First-principles data

Compound	Space group	System	Method	Vacuum work function [eV]
Ba6Bi3O2	I4/mmm	(001) surface	r²SCAN+rVV10	3.30
trigonal ZrNb5 (10-12) surface	P-3m1	-	r²SCAN+rVV10	4.54
trigonal Ti9Ge2N8 (0001) surface	P-3m1	-	r²SCAN	5.53
rhombohedral Ta3SiO6 (0001) surface	R-3m	-	r²SCAN	7.21
monoclinic SrSc3Te6 (131) surface	C2/m	-	GGA-PBEsol	5.24
tetragonal Tb2InGe2 (201) surface	P4/mbm	-	r²SCAN	3.86
cubic ZnPt3O4 (110) surface	P-43n	-	r²SCAN	5.66
tetragonal Sr3Ag8TiNb3O13 (001) surface	P4/nmm	-	r²SCAN+rVV10	4.71
W3Mo	Pm-3n	(210) surface	r²SCAN+rVV10	4.51
Sc4Ru5In	R-3m	(01-12) surface	r²SCAN	3.48
NbCuGaAl	Pmmm	(101) surface	r²SCAN	4.32
cubic TiFeCo2 (110) surface	Fm-3m	-	r²SCAN	4.51
TaBeB	P63/mmc	(10-12) surface	r²SCAN	4.70
rhombohedral LaSn3 (0001) surface	R-3m	-	DFT-LDA	3.94
Fe2Zn	Immm	(015) surface	r²SCAN	4.42
rhombohedral Mg2Rh3Sb (11-26) surface	R-3m	-	GGA-PBEsol	4.34
tetragonal TiPt4Zn2Al (112) surface	P4/mmm	-	GGA-PBEsol	4.79
tetragonal Zr2N (110) surface	P4_2/mnm	-	r²SCAN	3.32
orthorhombic Ni3ZnAlGe5 (211) surface	Immm	non-spin-polarized	GGA-PBEsol	4.48
orthorhombic Au2Cd3 (001) surface	Cmcm	-	r²SCAN	4.45
tetragonal LaNi2P2 (101) surface	I4/mmm	non-spin-polarized	r²SCAN	4.52
orthorhombic Pd2AgAu2 (511) surface	Cmmm	-	r²SCAN	5.07
hexagonal CsMo3S3 (10-10) surface	P6_3/m	-	r²SCAN+rVV10	2.80
Hf4SeS3	P-6m2	(11-20) surface	r²SCAN	4.18